Computed values

GaN [P63mc, #186], N-site Bi at an IDB* on the (10-10) plane, in the q = 0 charge state by HSE06 on r2SCAN geometries (remark: not checked against measurements) → ΔE_seg (site adjacent to the fault plane, nearest position, negative = segregation favored) 0.187 eV, minimum segregation energy among sites near the fault, negative if attractive -0.051 eV
elementary step cyclo[C(CH)CHCHCHCH]* + O* -> cyclo[C(C)CHCHCHCH]* + OH* on the Rh(211) surface by rev-vdW-DF2 (remark: not checked against measurements) → reaction energy relative to isolated adsorbed species, without coadsorbate interactions -0.53 eV
the gas-phase ion-pair formation e⁻ + RuOF2 → RuOF⁺ + F⁻ + e⁻ by r2SCAN-D4//ωB97X-D3(BJ) (remark: not checked against measurements) → thermodynamic threshold (T = 0 K) 10.47 eV
the reaction SiFI3* → SiI3* + F* on Ni-terminated δ-Ni2Si(100) (axes b < a < c) by r2SCAN+rVV10//rev-vdW-DF2 (remark: not checked against measurements) → reaction energy relative to isolated adsorbed species, without coadsorbate interactions -0.72 eV
CoSi2 [Fm-3m], dissolved Ni, rich limits set by the pure elements or spontaneous vacancies, ignoring other compounds by DFT-r2SCAN (remark: not checked against measurements) → Q_int (equilibrium, Co-rich, from the most stable site) 3.00 eV, Q_int (equilibrium, Si-rich, from the most stable site) 3.62 eV
1T-HfS2 [P-3m1, #164], germanium atom occupying a sulfur lattice site by r2SCAN+rVV10 with HSE06 band edges (remark: unreliable, as a larger cell changes the relaxation energy greatly) → d_FC (hole capture, initial charge state 0) 0.49 eV, mean phonon energy of the q → q + 1 hole-capture transition with q = 0 20 meV
[SiO(OH)3]⁻ + C2H4O3 = [Si(C2H2O3)(OH)3]⁻ + H2O (aqueous), ligand, in any protonation state: glycolate by ωB97M-V/C-PCM//B3LYP-D4 with no outer waters (remark: not checked against measurements, and ωB97M-V/SMD's mean absolute error on binding constants is 8.1 log units) → log K at 25 °C 12.1
amorphous HfO2 with 6.7 OH per nm², reaction O-H* + Hf(MeCp)2Me(OMe) → O-Hf(MeCp)2(OMe)* + CH4 (Hf(MeCp)2Me(OMe) = methoxo(methyl)bis(methylcyclopentadienyl)hafnium) at a full inhibitor layer of butylphosphonic acid (bound by BuPO3H2 + OH* → PC4H10O3* + H2O; 3.3 per nm²), 1.19 nm² cell, gas at 10 Pa by transition-state theory on r2SCAN+rVV10 (remark: not checked against measurements; a spectator ligand has slipped on or left its metal; an unconfirmed saddle; one patch of a glass that a learned potential made; the separated products may be too high; with estimated vibrations) → log₁₀ of the net reaction rate per surface site (s⁻¹) at 150 °C, side reactions ignored -24.8, log₁₀ of the net reaction rate per surface site (s⁻¹) at 250 °C, side reactions ignored -21.0, log₁₀ of the net reaction rate per surface site (s⁻¹) at 350 °C, side reactions ignored -18.4
P42/nmc tetragonal HfO2, Gd on 12.5% of cation sites, compensating O vacancies on 3.12% of O sites, ε_xx = ε_yy = 0% referred to the polar phase's (001) plane, this phase's own lowest-energy orientation, one SQS realization, Hf28Gd4O62 by r2SCAN+rVV10 (remark: the tetragonal cell is distorted, and is tetragonal only on average) → average Bader charge of Gd 2.22 e, average Bader charge of Hf 2.73 e, average Bader charge of O -1.37 e
coherent, periodic multilayer of rock-salt-type SrO and BaO with layers parallel to (001), P4/mmm phase, stress-free 1/1 cation-layer sequence, a ≤ b along the pseudocubic axes by PBEsol on r2SCAN+rVV10 geometries (remark: not checked against measurements; its symmetry isn't settled) → mean O Born charge Z* parallel to a -2.61 e, average Z*_bb(O) -2.61 e, mean O Born charge Z* parallel to the c axis -2.60 e
Ru [P63/mmc, #194], chlorine at an interstitial site, alternative low-energy site, Cl coordinated by 4 Ru, 1.50 Å from the nearest ideal Ru position by r2SCAN+rVV10 on rescaled r2SCAN geometries (remark: not checked against measurements; the small cell strains the interstitial, raising its energy) → relative energy E_rel with respect to the site most favoured by r2SCAN (Cl with 6 neighbouring Ru, no zero-point correction) 0.11 eV
layered hexagonal GaN alloyed with Y (4.17% of the cation sublattice), flat layers imposed, stress-free, Ga46Y2N48 SQS supercell, one configuration by r2SCAN+rVV10 → cell volume divided by the number of cation sites 22.62 Å3, axial ratio c/a 1.412
amorphous In-Ga-Zn oxide (In:Ga:Zn = 5:1:3), In atom (bonded to 5 O; 3.99 Å from the defect) at an O vacancy (charge 0; the missing O was bonded to 2 In, 1 Ga and 1 Zn; nearest metals In at 1.6 Å, In at 2.0 Å, Zn at 2.5 Å, Ga at 2.8 Å and Zn at 3.6 Å) by HSE06 on r2SCAN geometries (remark: such values missed their lab check, which had only other elements; a learned potential made the glass) → ¹¹⁵In quadrupole coupling C_Q (eQV_zz/h) -151 MHz
Cl-terminated Si(100)-(2×1) (one Cl per dimer atom), C atom (in C2H5; bonded to 2 H and C, and to Si of the surface) of reacted GaEt3 (split into C4H10ClGa (with Cl from the slab, with no bond to the surface) and C2H5 (on Si)), adsorbate coverage of 0.85 per nm² by PBEsol ΔSCF on r2SCAN+rVV10 geometries (remark: not checked against measurements; other products may be lower) → core-level C 1s binding-energy shift (relative to C bonded to 2 H, C and Ga in gaseous GaEt3) -0.40 eV
sinoite (Si2N2O), vacancy–aluminum defect pair (Vac(O)–Al(Si)), in the q = -1 charge state by DFT-r2SCAN (remark: the vacancy's electrons may be shared out unevenly) → q_Bader(Si) for one atom 2.0 Å from the defect center 1.67 e, mean Bader charge on 2 N atoms at 2.2 Å from the defect centre -2.31 e, q_Bader(N) for one atom 2.3 Å from the defect center -2.31 e, q_Bader(Si) for one atom 3.1 Å from the defect center 3.12 e, mean Bader charge on 2 N atoms at 3.1 Å from the defect centre -2.31 e, q_Bader(N) for one atom 3.3 Å from the defect center -2.31 e
one Co atom on substrate-free monolayer 1H-WS2 with a W-centred vacancy including three of its first-shell S atoms (cut from the top face), TS for passing through the sheet by r2SCAN+rVV10 → h above the central plane of the sheet -0.40 angstrom, Bader charge of Co 0.46 e, atomic moment of cobalt by Hirshfeld analysis 1.57 μB, total spin moment of the cell 3 μB, shortest Co-S distance 2.19 angstrom, shortest Co-W distance 2.90 angstrom